Computed values

formula  space group  functional  modulus of rigidity (G) [GPa]  E [GPa]  negative ratio of transverse to axial strain  density [g/cm^3]  bulk modulus [GPa]  universal anisotropy index A^U
MgFeCo2C  C2/m  r²SCAN  91.0  225  0.23  6.16  141  0.35